Calculations on the aqueous oxidation of the Ge-Ge bond of GeH(SiH3)2-GeH3 (a cluster model of SiGe) by H2O2 (3 further explicit waters, etchant at 1 mol/L, one-step oxidation) with B3LYP-D4/C-PCM (remark: this method missed its lab check; B3LYP-D4 and ωB97M-V disagree, so the saddle may be misplaced; ωB97M-V's barriers for Ge and SiGe are far above those from measured etch rates) yield a Gibbs free energy rise ΔG (25 °C, between the two barrier-defining points of ωB97M-V) of 148.7 kJ/mol.
With B3LYP-D4/C-PCM, we obtain for the wet-etch step in which aqueous OH⁻ breaks the In-As bond of the InAs cluster model In(OH)$_2$(H$_2$O)-AsH$_2$ (3 additional explicit water molecules, 1 M etchant, hydrolysis) (remark: this method missed its lab check; the metal has fewer neighbors than in many solids, so may react far more easily than its film; the metal may hold too few waters; ωB97M-V's barriers on metals are below measured ones) a Gibbs free energy rise ΔG (25 °C, between the two barrier-defining points of ωB97M-V) of 129.0 kJ/mol.